{"compound": "Ir", "space_group": "#225", "system": "dissolved Rh", "method": "optB86b-vdW on r²SCAN geometries", "remark": "the same calculation in r2SCAN missed its lab check on differences between solutes", "equilibrium activation energy for diffusion by the vacancy mechanism, relative to its most stable site [eV]": 4.31}
{"compound": "Au", "space_group": "Fm-3m", "system": "dissolved W", "method": "RPBE on r²SCAN geometries", "remark": "the same calculation in r2SCAN missed its lab check on differences between solutes", "equilibrium activation energy for diffusion by the vacancy mechanism, relative to its most stable site [eV]": 1.70}
{"compound": "Zr", "space_group": "#194", "system": "dissolved Cd", "method": "DFT-r2SCAN", "remark": "this method missed its lab check on differences between solutes", "equilibrium activation energy for diffusion by the vacancy mechanism, relative to its most stable site [eV]": 3.04}
{"compound": "Hf", "space_group": "#194", "system": "dissolved Os", "method": "RPBE on r²SCAN geometries", "remark": "the same calculation in r2SCAN missed its lab check on differences between solutes", "equilibrium activation energy for diffusion by the vacancy mechanism, relative to its most stable site [eV]": 3.01}